First-principles data

the splitting of cyclo[C(CH2)CHCHCHCH] into cyclo[C(CH)CHCHCHCH] and atomic hydrogen on silicon-terminated PtSi(011) (all species adsorbed, axes b < a < c) was studied in r²SCAN+rVV10//rev-vdW-DF2 (remark: not checked against measurements), where its reaction energy with each species adsorbed separately equals 0.55 eV. The reaction O-H* + Hf(NEt2)4 → O-Hf(NEt2)3* + HNEt2 (first ligand exchange) on hydroxylated α-Al2O3 substrate, (0001) face, bridging OH site density 15.3 nm⁻² (1.37 nm² slab cell) was studied in HSE06-D3(BJ)//r²SCAN+rVV10 (remark: r2SCAN+rVV10 missed its lab check on barriers; a higher saddle may lie on the way), where its activation barrier from the adsorbed state equals 0.75 eV, its apparent activation energy (TS relative to the separated reactants) equals -0.61 eV and its reverse activation energy from the adsorbed products equals 0.02 eV. Within transition-state theory on r²SCAN+rVV10 (no better than guessing on published processes), the initial uptake of WF6 after the inhibitor acetic acid (100 Pa; a layer with a one-molecule gap in each cell wherever it stays) on bare TiN(100) versus amorphous SiO2 with 4.1 OH per nm² (precursor at 10 Pa) (remark: this method missed its lab check on sticking probabilities; first steps on ideal surfaces, not a film's selectivity; one patch of a glass that a learned potential made; the slab has a lower form; this approach missed its lab check on selectivity; uptake on TiN(100) is rough) is found to have a log10 of the uptake rate on TiN(100) over that on SiO2 at 250 °C of 7.8. An H atom (neighbours In at 1.88 Å (which has 4 O), In at 1.92 Å (4 O); nearest O at 2.74 and 2.82 Å) at an O vacancy holding one H (charge +1; as H on metal; the missing O was bonded to 2 In and 1 Ga; nearest metals In at 2.0 Å, In at 2.2 Å, Ga at 2.9 Å, Ga at 3.1 Å and Zn at 3.2 Å) in amorphous InGaZnO4 of low density (5.53 g/cm³) was studied in r²SCAN (remark: such values missed their lab check, which had only other elements; a learned potential made the glass), where its ²H quadrupolar coupling constant (C_Q) equals 0.048 MHz and its electric field gradient asymmetry parameter equals 0.43. Within ωB97X-D3(BJ), gaseous TeMe(SH) (name: methyl(sulfanyl)tellurium) is found to have an internuclear separation R(Te–C) of 2.127 Å, an internuclear separation R(Te–S) of 2.361 Å and a C–Te–S angle of 97 deg. Within r²SCAN+rVV10, a complex of Mo-site vanadium and a neighboring hydrogen adatom in freestanding single-layer 2H-MoSe2 is found to have an equilibrium charge state at midgap of 0.00 e. Within PBE0-D3(BJ)/SMD//B3LYP-D4 with 12 explicit outer waters, the aqueous equilibrium [Al(H2O)6]³⁺ + C3H6NO3⁻ ⇌ [Al(C3H6NO3)(H2O)4]²⁺ + 2 H2O (ligand, in any protonation state: L-serinate) (remark: the same calculation in ωB97M-V/SMD missed its lab check; the method's mean absolute error on like measurements is 2.2 log units) is found to have a log10 of the association constant at 25 °C of 8.5. Within r²SCAN ΔSCF, Va_S-N_S in tungstenite (WS2) (space group #194) (2H polytype, at the measured lattice, charge +1, atom: W with 1 N at 1.94 Å and 4 S at 2.37 to 2.38 Å, 1.9 Å from the defect) (remark: such values missed their lab check, which had only other elements; less sure, as charge may have moved towards the hole) is found to have an EB(W 4f) − EB(W 4f, perfect crystal) of 0.61 eV and a final-state contribution to the W 4f core-level shift relative to the perfect crystal of -0.12 eV.